Simulation summary

Q: What does r2SCAN meta-GGA give for ZnSe (Fm-3m)?
A: The net magnetic moment μ is 0.00 μ_B/atom.

Task: estimate the r²SCAN+rVV10 result for SnGeCl2F2 (P2_1, no. 4).
Answer: net magnetic moment μ 0.00 μ_B/atom

Task: estimate the r2SCAN meta-GGA result for CaVO3(OH) (Cm, no. 8).
Answer: net magnetic moment μ 0.00 μ_B/atom

Task: estimate the r2SCAN meta-GGA result for Cs2NaScH6 (Fm-3m, no. 225).
Answer: net magnetic moment μ 0.00 μ_B/atom